Calculated properties

At the DFT-PBEsol level, ordered Ga$_{0.75}$Al$_{0.25}$As$_{0.25}$Sb$_{0.75}$ (Cm, monoclinic) shows a cell volume per atom of 27.1 Å³/atom.
According to DFT-r2SCAN, As1 Bi1 P1 Sb1 Ti4 (P2/m, monoclinic) (ε$_{biax}$ = -3% in the (001) plane) has a lowest zone-centre optic mode frequency (negative when imaginary) of 72.62 cm-1.
According to DFT-PBEsol, In2AlGaP2Sb2 (Cm) (-2.4% biaxial strain in the (010) plane) has a total energy per atom referenced to zero strain of 11.71 meV/atom and an average in-plane stress (tensile positive) of -2.943 GPa.
According to PET-OMAD-S (machine-learned potential), ordered Hg$_{0.4}$Zn$_{0.6}$S$_{0.4}$Te$_{0.6}$ (R3m, rhombohedral) (+4.5% shear, axes [1$\bar{1}$00] and [11$\bar{2}$0]) has a lowest zone-centre optic mode frequency (negative when imaginary) of 17.15 cm-1.
According to HSE06+BSE, orthorhombic perovskite BiInO$_{3}$ (Pna2$_{1}$, orthorhombic) (ε$_{biax}$ = +1.5% in the (010) plane) has a refractive index at 589 nm including excitonic effects of 2.542.
According to DFT-HSE06, Al2 Co5 La1 (I4/mmm, tetragonal) (remark: doubtful) has a formation enthalpy of -0.08 eV/atom.
At the HSE06+BSE level, Al1 Cl6 Lu1 (C2, monoclinic) (remark: doubtful) shows a lowest direct exciton binding energy of 1.470 eV, a first bright exciton energy E$_{X}$ of 4.898 eV and a refractive index at 589 nm including excitonic effects of 1.893.
At the DFT-r2SCAN level, Mo1 O6 Rb1 S1 (P312, trigonal) shows a magnetic moment per atom of 0.11 μ_B/atom.
According to SevenNet-l3i5 (machine-learned potential), Cr2 Rh1 (Fd$\bar{3}$m, cubic) has a compression modulus of 236 GPa.
At the PBEsol+U level, Mn1 O1 Zr3 (Pm$\bar{3}$m, cubic) (under uniaxial strain of -2% in the [110] direction) (remark: doubtful) shows a cell volume per atom of 17.3 Å³/atom.
At the PET-MAD-S 1.6+D3(BJ) (machine-learned potential) level, Hg1 N1 O2 (P2$_{1}$/c, monoclinic) (at 3 GPa) shows a cell volume per atom of 13.8 Å³/atom.
At the SCAN level, Ge2 O8 Ta1 Y1 (I$\bar{4}$m2, tetragonal) shows a cell volume per atom of 11.9 Å³/atom.